Calculated properties

SnPd4Mg5 (P4/mmm, no. 123), (1 1 0) slab, t_film = 4.4 Å
functional: PBEsol
surface energy: 1.07 J/m²

CoAs2O6 (P-31m, no. 162), (11-20) slab, t_film = 7.2 Å
functional: PBEsol+SOC
remark: not the ground state; doubtful: it includes the strain energy of another functional's geometry
surface energy: 1.24 J/m²

Y5CuTe4 (I4/m), (110) surface, 13.4 Å film
functional: r²SCAN
surface energy: 0.57 J/m²

ScAuZnIn (F-43m), (110) surface, 11.7 Å film
functional: r²SCAN
surface energy: 0.93 J/m²

Sc5Si3 (I4/mcm), (101) surface, 9.5 Å film
functional: r2SCAN+rVV10
surface energy: 1.52 J/m²

Ti2Nb3TaC6 (C2/m, no. 12), (1 0 0) slab, t_film = 9.3 Å
functional: r²SCAN
surface energy: 3.38 J/m²

Pd3Mg2As2 (C2/m, no. 12), (0 1 0) slab, t_film = 9.2 Å
functional: LDA
remark: doubtful: it includes the strain energy of another functional's geometry
surface energy: 1.27 J/m²

HgAs2 (P-3m1, no. 164), (10-11) slab, t_film = 13.9 Å
functional: r²SCAN
remark: doubtful: it includes the strain energy of another functional's geometry
surface energy: 0.29 J/m²

Al2PAs (I-42d, no. 122), (1 1 0) slab, t_film = 7.9 Å
functional: r²SCAN
surface energy: 0.93 J/m²

Zr3Ca2O8 (C2/m, no. 12), (1 0 0) slab, t_film = 10.5 Å
functional: LDA
remark: doubtful: it includes the strain energy of another functional's geometry
surface energy: 0.91 J/m²

RbAgO2 (Cmcm), (100) surface, 7.0 Å film
functional: LDA
remark: doubtful: it includes the strain energy of another functional's geometry
surface energy: 0.28 J/m²

CdGePAs (Cc), (010) surface, 4.1 Å film
functional: PBEsol
surface energy: 0.53 J/m²